{"formula": "YSi", "sg": "Cmcm", "case": "randomly placed Y vacancies, 6.2 per 100 lattice sites, or 12% of the Y sites", "xc": "GGA-PBEsol", "smallest nearest-neighbour separation between yttrium atoms [Å]": 3.45, "d_min(Y–Si) [Å]": 2.84, "smallest nearest-neighbour separation between silicon atoms [Å]": 2.34}
{"formula": "transition state in the aqueous oxidation of the Ge-Sn bond of GeH2(OH)-SnH3 (a cluster model of GeSn) by peracetic acid", "case": "3 further explicit waters, etchant at 1 mol/L, one-step oxidation; at this point: Ge-O forms, Sn-O forms, Ge-Sn breaks and O-O breaks", "xc": "B3LYP-D4/C-PCM", "Ge–Sn distance to the leaving group [Å]": 2.761, "magnitude of the imaginary wavenumber [cm^-1]": 538, "Ge-O distance (forming bond) [Å]": 2.406, "attack angle relative to the bond to the leaving group [degrees]": 59}
{"formula": "gaseous MoO2", "xc": "PBE0-D3(BJ)", "r(Mo-O) between the central atom and the ligand [Å]": 1.682, "partial charge on the central Mo from IAO population analysis [e]": 1.17, "central-atom Mo charge from Bader charge analysis [e]": 1.72}
{"formula": "oxygen vacancy near the a-Al2O3/a-In3GaZn2O8 interface", "case": "within a-Al2O3, 5.2 Å beyond interface 1, first shell of 4 Al", "xc": "HISS", "remark": "one site in one model; shallow levels aren't counted; a nearby site is lower; a lower state of another sort isn't counted; a lower structure may be missing", "stable charge state across the a-In3GaZn2O8 band gap [e]": 2}
{"formula": "cyclo[CH2CH2CH2CHCH] adsorbed on Si-terminated CoSi2(111)", "xc": "rev-vdW-DF2", "remark": "this method missed its lab check on binding energies", "harmonic free energy of adsorption at 10 Pa and 200 °C [eV]": 0.61, "harmonic free energy of adsorption at 10 Pa and 300 °C [eV]": 0.89, "harmonic free energy of adsorption at 10 Pa and 400 °C [eV]": 1.16}
{"formula": "hcp Ru", "sg": "P63/mmc", "case": "vanadium (V, which isn't a vacancy) on Ru's site next to a vacancy of Ru, in the lowest form on its migration path", "xc": "GGA-PBEsol", "remark": "a rival form or path lies close; this method missed its lab check", "lowest eigenvalue of the elastic dipole tensor (positive for lattice expansion) [eV]": -9.9, "median of the three elastic dipole tensor eigenvalues (positive when the crystal tends to expand) [eV]": -9.8, "P1 (elastic dipole principal values ordered P1 ≥ P2 ≥ P3, positive for dilatation of the crystal) [eV]": -9.5}
{"formula": "the gas-phase ligand exchange MoH2Cp2 + SiH2Cl2 → MoHCp2Cl + SiH3Cl", "xc": "transition-state theory with Eckart tunneling on PBE0-D3(BJ)//ωB97X-D3(BJ)", "remark": "not checked against measurements", "log₁₀[k∞(100 °C)/(cm³ molec⁻¹ s⁻¹)]": -32.0, "log₁₀[k∞(200 °C)/(cm³ molec⁻¹ s⁻¹)]": -28.3, "log₁₀[k∞(300 °C)/(cm³ molec⁻¹ s⁻¹)]": -25.9, "log₁₀[k∞(400 °C)/(cm³ molec⁻¹ s⁻¹)]": -24.1}
{"formula": "the reaction MoCl4* + Zn* → MoCl3* + ZnCl* on Mo(110)", "xc": "rev-vdW-DF2", "remark": "this method missed its lab check; only an estimate, as no saddle converged; the top lies below the separated reactants or products", "transition-state energy relative to the separately adsorbed reactants [eV]": 0.75}
{"formula": "SiHI(ads) on Ti5Si3(0001) with Si/Ti termination", "xc": "r²SCAN+rVV10//rev-vdW-DF2", "remark": "the same calculation in rev-vdW-DF2 missed its lab check; run without spin, with rev-vdW-DF2's change with spin added; the program warned about an electronic state", "formation energy taking SiH4(g), HI(g) and H2(g) as reference states [eV]": -2.83}
{"formula": "the gas-phase dissociative electron attachment e⁻ + YCl2I → YCl2⁻ + I", "xc": "r²SCAN-D4//ωB97X-D3(BJ)", "remark": "not checked against measurements", "thermochemical threshold at 0 K [eV]": 2.69}
{"formula": "gas-phase reaction Hf(NMe2)4 → Hf(NMe2)3 + NMe2", "xc": "CCSD(T)//PBE0-D3(BJ)", "remark": "not checked against measurements", "BDE at 298 K [kJ/mol]": 396.3}
{"formula": "[Fe(C2O4)(H2O)4]⁺(aq) = [Fe(C2O4)(OH)(H2O)3](aq) + H⁺(aq)", "case": "ligand, in any protonation state: oxalate", "xc": "ωB97M-V/SMD//B3LYP-D4 with 12 explicit outer waters", "remark": "this method missed its lab check; the method's mean absolute error on like measurements is 1.6 log units", "negative base-10 logarithm of the acid dissociation constant at 25 °C": 0.3, "standard-state reaction Gibbs free energy (25 °C) [kJ/mol]": 1.9}
{"formula": "RuSi", "sg": "Pm-3m", "case": "free-standing 0.44 nm thick (100) film, 3 atomic layers, both faces Si-terminated", "xc": "PBEsol + non-self-consistent spin-orbit coupling on rescaled r²SCAN geometries", "DOS at EF [states/(eV atom)]": 0.406}
{"formula": "bare W(110)", "case": "reaction 2 SiC4H11O3* → SiC4H10O3* + C4H10 + SiH2O3* at a full inhibitor layer of butyltrihydroxysilane (bound by Si(nBu)(OH)3 → SiC4H11O3* + ½ H2; 5.4 per nm²), 1.48 nm² cell", "xc": "transition-state theory on rev-vdW-DF2//r²SCAN+rVV10", "remark": "r2SCAN+rVV10 missed its lab check on layers' densities and losses; other bonds change too; the products may lie far above their lowest places", "log10 of the net rate per site in s⁻¹ at 150 °C, ignoring competing reactions": -11.4, "log10 of the net rate per site in s⁻¹ at 250 °C, ignoring competing reactions": -6.6, "log10 of the net rate per site in s⁻¹ at 350 °C, ignoring competing reactions": -3.3, "log10 of the net rate per site in s⁻¹ at 450 °C, ignoring competing reactions": -0.9}
{"formula": "amorphous HfO2 film surface with an areal OH density of 6.7/nm²", "case": "reaction [I]* + HfCl4 → Cl* + [I]HfCl3 at a full inhibitor layer of iodoethane (bound by EtI → C2H5* + I*; 1.7 per nm²), surface cell area 1.19 nm², p = 10 Pa", "xc": "transition-state theory on r²SCAN+rVV10", "remark": "not checked against measurements; no saddle was found; one patch of a glass that a learned potential made; the adsorbed product is only the whole precursor, with a bridging ligand; the products lie above the transition state; with estimated vibrations", "log10 of the net rate per site in s⁻¹ at 150 °C, ignoring competing reactions": -16.6, "log10 of the net rate per site in s⁻¹ at 250 °C, ignoring competing reactions": -9.8, "log10 of the net rate per site in s⁻¹ at 350 °C, ignoring competing reactions": -5.6}
{"formula": "a-InZnO (In:Zn = 5:1)", "case": "In atom (neighbours O at 2.10, 2.13, 2.25, 2.32 and 2.38 Å; nearest metal In at 3.32 Å; 4.0 Å from the defect) at an O vacancy (charge +2; the missing O was bonded to 4 In; nearest metals In at 2.1 Å, In at 2.2 Å, In at 2.3 Å, In at 2.3 Å and In at 3.4 Å)", "xc": "r²SCAN ΔSCF", "remark": "not checked against measurements; a learned potential made the glass; includes a lasting rearrangement of the glass; without the cell's charged background, about 0.2 eV higher per unit of positive charge", "core-electron binding energy shift ΔCEBE of In 3d from the In mean in the defect-free film [eV]": 0.57}
{"formula": "a free-standing (001) film of 6 cation layers cut from monoclinic (P21/c) Hf0.5Zr0.5O2", "case": "Hf and Zr in alternate planes, with 2 HCl taken up on each face per 27 Å² cell", "xc": "r²SCAN+rVV10", "remark": "the same calculation in HSE06 missed its lab check; sensitive to the arrangement of H; the k-mesh can miss a band edge", "bulk-referenced ionization potential on the side with the higher vacuum level [eV]": 9.05, "ionization energy (IE) from the bulk VBM to the lower of the two faces' vacuum levels [eV]": 8.89}
{"formula": "C2H4/a-SiO2 with 4.1 surface OH groups per nm²", "case": "molecularly adsorbed at 0.69 per nm²", "xc": "rev-vdW-DF2//r²SCAN+rVV10", "remark": "the same calculation in r2SCAN+rVV10 missed its lab check; one small patch, and a learned potential made the glass; the surface is metastable, as it has a lower form; at best metastable, as a reacted form is lower in r2SCAN+rVV10", "energy of adsorption, negative when adsorption is favorable [eV]": -0.38}
{"formula": "product complex of the gas-phase protolysis Co(acac)2 + HCl → Co(acac)Cl + Hacac", "case": "quartet; Hacac: acetylacetone (enol), acac: acetylacetonate", "xc": "PW6B95-D3(BJ)//ωB97X-D3(BJ)", "remark": "not checked against measurements", "ΔH_298 with respect to the isolated reactants [kJ/mol]": -52.1}
{"formula": "single O atom inserted into amorphous W4N", "case": "saddle point that sets the percolation threshold energy in one cell, nearby W at 1.91, 1.99 and 2.04 Å, not ZPE-corrected", "xc": "RPBE on rescaled r²SCAN geometries", "remark": "not checked against measurements; for H in metallic glasses such barriers are mostly above the measured ones; a learned potential made the glass", "activation energy for permeation per atom relative to triplet O2 gas [eV]": -0.12, "Ea,diff [eV]": 2.26}
{"formula": "amorphous multicomponent oxide with In, Ga and Zn cations in a mole ratio of 1:1:2", "case": "O atom (bonded to 1 Ga and 2 Zn; 3.86 Å from the defect) at an O vacancy holding two H (charge +2; as one H on metal and a hydroxyl; the missing O was bonded to 2 In and 2 Zn; nearest metals Zn at 1.8 Å, In at 2.1 Å, In at 2.4 Å, Zn at 3.0 Å and Ga at 3.4 Å)", "xc": "LAK on r²SCAN geometries", "remark": "such values missed their lab check; a learned potential made the glass", "C_Q (e²qQ/h) of ¹⁷O [MHz]": 4.20}
{"formula": "rhodium metal (Rh)", "sg": "Fm-3m, cubic", "case": "(111) cleavage with Al replacing Rh atoms at the fracture plane, 4.0 Al atoms/nm² (1 per 4 primitive surface cells), charge-neutral supercell, cleaved between atomic layers 2.19 Å apart", "xc": "r²SCAN", "unrelaxed cleavage energy at full separation [J/m^2]": 4.560}
{"formula": "gas-phase electron-impact dissociative ionization e + ZnFCl → ZnF⁺ + Cl + 2e", "xc": "PBE0-D3(BJ)//ωB97X-D3(BJ)", "remark": "not checked against measurements", "thermochemical threshold at 0 K [eV]": 13.81}
{"formula": "amorphous InGaZnO4 cooled from the melt at 3 K/ps", "case": "O atom (bonded to 1 In and 2 Ga; 2.68 Å from the defect) at interstitial H (charge -1; as H on metal; nearest metals In at 1.8 Å, Ga at 1.9 Å, Ga at 2.5 Å, Ga at 2.8 Å and In at 3.8 Å)", "xc": "HSE06 on r²SCAN geometries", "remark": "such values missed their lab check; a learned potential made the glass; usually not the lowest form at this charge; includes a lasting rearrangement of the glass", "C_Q (e²qQ/h) of ¹⁷O [MHz]": 5.51}